* amorphous InGaZnO4 quenched at 270 K/ps, O atom (bonded to 2 In and 2 Ga; 3.92 Å from the defect) at an O vacancy (charge 0; the missing O was bonded to 1 In, 2 Ga and 1 Zn; nearest metals In at 1.2 Å, Ga at 1.7 Å, Ga at 2.3 Å, Zn at 2.6 Å and In at 3.6 Å): r²SCAN (remark: not checked against measurements; a learned potential made the glass; with the core hole its sign may differ) initial-state ΔBE(O 1s) vs. the O mean in the defect-free film 1.00 eV, change in the atom's initial-state O 1s binding energy on introducing the defect 0.41 eV